DFT results

| Formula | System | Functional | Workfunction [eV] |
|---|---|---|---|
| TiPt5 | slab cut parallel to the (100) plane, approx. thickness 10 Å, Ir instead of the outermost Pt | r²SCAN | 5.27 |